Simulation summary

Within r2SCAN molecular dynamics, a recoiling Si atom in Si2N2O (sinoite structure, axes c < b < a, bonded to 3 N and 1 O, 200-atom cell at 0 K, kicked along [-0.32 1 -0.84], 36° from pointing at a bonded neighbour, on a line that passes 1.0 Å from the O atom 3.6 Å ahead) is found to have a peak displacement of the struck atom (74 eV recoil) of 5.48 Å, a peak displacement of the struck atom (88.7 eV recoil) of 6.25 Å, a peak displacement of the struck atom (97.2 eV recoil) of 6.60 Å and a peak displacement of the struck atom (106 eV recoil) of 6.86 Å. A recoiling Ga atom in GaN (gallium nitride) (space group P6<sub>3</sub>mc, no. 186) (WZ, 4 bonds to N, 192-atom cell, 0 K, knock-on ≈3° off [10-10], 59° from head-on with a bonded atom, impact parameter b = 0.6 Å to N 3.7 Å ahead) was studied in r2SCAN molecular dynamics, where its peak displacement of the struck atom (11.9 eV recoil) equals 1.87 Å, its peak displacement of the struck atom (14.3 eV recoil) equals 2.03 Å, its peak displacement of the struck atom (17.2 eV recoil) equals 2.20 Å, its peak displacement of the struck atom (20.6 eV recoil) equals 2.41 Å, its peak displacement of the struck atom (24.8 eV recoil) equals 2.70 Å and its peak displacement of the struck atom (29.7 eV recoil) equals 3.06 Å. A recoiling Te atom in Sb<sub>2</sub>Te<sub>3</sub> (tetradymite structure, primary knock-on with 3 Sb bonds, 140 atoms at 0 K, r2SCAN+rVV10 cell, initial momentum along [-1 0.34 0.66 -0.45], 100° from the nearest bonded neighbour, 1.7 Å impact parameter on the Te atom 3.5 Å ahead) was studied in r2SCAN molecular dynamics, where its peak displacement of the struck atom (6.91 eV recoil) equals 2.77 Å, its peak displacement of the struck atom (8.29 eV recoil) equals 2.99 Å, its peak displacement of the struck atom (9.95 eV recoil) equals 3.13 Å, its peak displacement of the struck atom (11.9 eV recoil) equals 3.27 Å, its peak displacement of the struck atom (14.3 eV recoil) equals 3.56 Å and its peak displacement of the struck atom (15.7 eV recoil) equals 3.72 Å. A recoiling Ga atom in InGaAs2 (CuAu-ordered zinc blende structure, bonded to 4 As, 144-atom cell at 0 K, kicked about 3° off [-1-1-1], 68° from pointing at a bonded neighbour, on a line that passes 2.2 Å from the In atom 3.5 Å ahead) was studied in r2SCAN molecular dynamics, where its peak displacement of the struck atom (6.91 eV recoil) equals 3.31 Å, its peak displacement of the struck atom (7.57 eV recoil) equals 4.16 Å and its peak displacement of the struck atom (8.29 eV recoil) equals 5.10 Å.